DFT results

crystal & space group & theory & result \\
\hline
Ni$_{2}$TiGe & No. 225 & DFT (r2SCAN) & ⟨V$_{Bader}$⟩(Ni) 12.6 Å3; ⟨V$_{Bader}$⟩(Ti) 9.3 Å3; ⟨V$_{Bader}$⟩(Ge) 15.1 Å3 \\
WRu$_{5}$Si$_{4}$ & No. 123 & DFT (r2SCAN) & ⟨V$_{Bader}$⟩(W) 14.7 Å3; ⟨V$_{Bader}$⟩(Ru) 15.2 Å3; ⟨V$_{Bader}$⟩(Si) 9.3 Å3 \\
Hf2RhZn & P4/mmm & DFT (r2SCAN) & ⟨V$_{Bader}$⟩(Hf) 14.6 Å3; ⟨V$_{Bader}$⟩(Rh) 23.1 Å3; ⟨V$_{Bader}$⟩(Zn) 17.7 Å3 \\
Ti2GaGe & P21/m & DFT (r2SCAN) & ⟨V$_{Bader}$⟩(Ti) 11.4 Å3; ⟨V$_{Bader}$⟩(Ga) 19.8 Å3; ⟨V$_{Bader}$⟩(Ge) 21.8 Å3 \\
C$_{12}$H$_{8}$F$_{2}$N$_{2}$ & No. 14 & r2SCAN+rVV10 & ⟨V$_{Bader}$⟩(C) 10.2 Å3; ⟨V$_{Bader}$⟩(H) 6.2 Å3; ⟨V$_{Bader}$⟩(N) 13.7 Å3; ⟨V$_{Bader}$⟩(F) 17.0 Å3 \\
Y$_{7}$Ag$_{3}$ & No. 186 & DFT (r2SCAN) & ⟨V$_{Bader}$⟩(Y) 24.3 Å3; ⟨V$_{Bader}$⟩(Ag) 39.4 Å3 \\
KBaI2Br & Cmcm & r2SCAN+rVV10 & ⟨V$_{Bader}$⟩(K) 23.2 Å3; ⟨V$_{Bader}$⟩(Ba) 29.1 Å3; ⟨V$_{Bader}$⟩(I) 57.6 Å3; ⟨V$_{Bader}$⟩(Br) 46.9 Å3 \\
LaRuIn4 & Cmcm & DFT (r2SCAN) & ⟨V$_{Bader}$⟩(La) 24.1 Å3; ⟨V$_{Bader}$⟩(Ru) 22.0 Å3; ⟨V$_{Bader}$⟩(In) 24.3 Å3 \\
Ba$_{2}$PdPt & No. 11 & DFT (r2SCAN) & ⟨V$_{Bader}$⟩(Ba) 28.2 Å3; ⟨V$_{Bader}$⟩(Pd) 30.4 Å3; ⟨V$_{Bader}$⟩(Pt) 33.4 Å3 \\
Y$_{6}$Pd$_{2}$S & No. 14 & DFT (r2SCAN) & ⟨V$_{Bader}$⟩(Y) 22.3 Å3; ⟨V$_{Bader}$⟩(Pd) 39.4 Å3; ⟨V$_{Bader}$⟩(S) 26.2 Å3 \\
La2Ag6Zn3 & P-62m & DFT (r2SCAN) & ⟨V$_{Bader}$⟩(La) 24.0 Å3; ⟨V$_{Bader}$⟩(Ag) 21.8 Å3; ⟨V$_{Bader}$⟩(Zn) 17.9 Å3 \\
Ca$_{2}$PdZn$_{4}$Ge$_{3}$ & No. 115 & DFT (r2SCAN) & ⟨V$_{Bader}$⟩(Ca) 14.1 Å3; ⟨V$_{Bader}$⟩(Pd) 21.9 Å3; ⟨V$_{Bader}$⟩(Zn) 16.0 Å3; ⟨V$_{Bader}$⟩(Ge) 23.8 Å3 \\
Sr2AuGa4Ge3 & P-4m2 & DFT (r2SCAN) & ⟨V$_{Bader}$⟩(Sr) 19.5 Å3; ⟨V$_{Bader}$⟩(Au) 27.2 Å3; ⟨V$_{Bader}$⟩(Ga) 19.1 Å3; ⟨V$_{Bader}$⟩(Ge) 24.7 Å3 \\
CuAu$_{5}$Zn$_{8}$ & No. 82 & DFT (r2SCAN) & ⟨V$_{Bader}$⟩(Cu) 14.7 Å3; ⟨V$_{Bader}$⟩(Au) 21.4 Å3; ⟨V$_{Bader}$⟩(Zn) 12.6 Å3 \\
RbV$_{2}$Br$_{8}$ & No. 2 & r2SCAN+U+rVV10 & ⟨V$_{Bader}$⟩(Rb) 29.6 Å3; ⟨V$_{Bader}$⟩(V) 11.3 Å3; ⟨V$_{Bader}$⟩(Br) 40.5 Å3 \\
ScZn$_{2}$In & No. 40 & DFT (r2SCAN) & ⟨V$_{Bader}$⟩(Sc) 12.3 Å3; ⟨V$_{Bader}$⟩(Zn) 18.6 Å3; ⟨V$_{Bader}$⟩(In) 24.1 Å3 \\
LaZrPd$_{2}$Sb$_{2}$ & No. 164 & DFT (r2SCAN) & ⟨V$_{Bader}$⟩(La) 23.6 Å3; ⟨V$_{Bader}$⟩(Zr) 15.2 Å3; ⟨V$_{Bader}$⟩(Pd) 21.0 Å3; ⟨V$_{Bader}$⟩(Sb) 27.6 Å3 \\
Zr$_{4}$Fe$_{3}$Al$_{16}$ & No. 123 & DFT (r2SCAN) & ⟨V$_{Bader}$⟩(Zr) 16.1 Å3; ⟨V$_{Bader}$⟩(Fe) 28.9 Å3; ⟨V$_{Bader}$⟩(Al) 13.9 Å3 \\
samarium(III) metaphosphate & C222_1, no. 20 & DFT (r2SCAN) & ⟨V$_{Bader}$⟩(Sm) 15.0 Å3; ⟨V$_{Bader}$⟩(P) 2.8 Å3; ⟨V$_{Bader}$⟩(O) 16.1 Å3 \\
thallium chloride (TlCl) & No. 63 & r2SCAN+rVV10 & ⟨V$_{Bader}$⟩(Tl) 28.7 Å3; ⟨V$_{Bader}$⟩(Cl) 30.0 Å3 \\
KAsSeS & No. 9 & r2SCAN+rVV10 & ⟨V$_{Bader}$⟩(K) 21.4 Å3; ⟨V$_{Bader}$⟩(As) 25.6 Å3; ⟨V$_{Bader}$⟩(Se) 35.1 Å3; ⟨V$_{Bader}$⟩(S) 34.4 Å3 \\
Ra$_{2}$AcTaO$_{6}$ & No. 12 & DFT (r2SCAN) & ⟨V$_{Bader}$⟩(Ra) 27.2 Å3; ⟨V$_{Bader}$⟩(Ac) 20.6 Å3; ⟨V$_{Bader}$⟩(Ta) 9.0 Å3; ⟨V$_{Bader}$⟩(O) 14.9 Å3 \\
CuIrTeO$_{6}$ & No. 15 & r2SCAN+U & ⟨V$_{Bader}$⟩(Cu) 9.9 Å3; ⟨V$_{Bader}$⟩(Ir) 12.0 Å3; ⟨V$_{Bader}$⟩(Te) 9.1 Å3; ⟨V$_{Bader}$⟩(O) 11.8 Å3 \\
Ti3TcZn2 & P4/mmm & DFT (r2SCAN) & ⟨V$_{Bader}$⟩(Ti) 11.0 Å3; ⟨V$_{Bader}$⟩(Tc) 21.1 Å3; ⟨V$_{Bader}$⟩(Zn) 18.5 Å3 \\
Ti$_{2}$MoSn & No. 123 & DFT (r2SCAN) & ⟨V$_{Bader}$⟩(Ti) 11.2 Å3; ⟨V$_{Bader}$⟩(Mo) 22.1 Å3; ⟨V$_{Bader}$⟩(Sn) 23.7 Å3 \\
Er5Sb3 & P63/mcm & r2SCAN+rVV10 & ⟨V$_{Bader}$⟩(Er) 20.0 Å3; ⟨V$_{Bader}$⟩(Sb) 36.1 Å3 \\
CrFeRh$_{14}$ & No. 123 & DFT (r2SCAN) & ⟨V$_{Bader}$⟩(Cr) 9.6 Å3; ⟨V$_{Bader}$⟩(Fe) 9.9 Å3; ⟨V$_{Bader}$⟩(Rh) 14.2 Å3 \\
SrCoF$_{6}$ & No. 148 & r2SCAN+U & ⟨V$_{Bader}$⟩(Sr) 17.7 Å3; ⟨V$_{Bader}$⟩(Co) 6.1 Å3; ⟨V$_{Bader}$⟩(F) 14.3 Å3 \\
Mg$_{4}$Pd$_{3}$Cu & No. 166 & DFT (r2SCAN) & ⟨V$_{Bader}$⟩(Mg) 5.6 Å3; ⟨V$_{Bader}$⟩(Pd) 27.0 Å3; ⟨V$_{Bader}$⟩(Cu) 21.6 Å3 \\
Sc$_{5}$In$_{2}$ & No. 166 & DFT (r2SCAN) & ⟨V$_{Bader}$⟩(Sc) 17.1 Å3; ⟨V$_{Bader}$⟩(In) 38.4 Å3 \\
Co$_{3}$Rh$_{2}$Pt$_{2}$ & No. 12 & DFT (r2SCAN) & ⟨V$_{Bader}$⟩(Co) 10.3 Å3; ⟨V$_{Bader}$⟩(Rh) 14.0 Å3; ⟨V$_{Bader}$⟩(Pt) 16.7 Å3 \\
FrAt$_{2}$ & No. 12 & r2SCAN+rVV10 & ⟨V$_{Bader}$⟩(Fr) 46.0 Å3; ⟨V$_{Bader}$⟩(At) 59.1 Å3 \\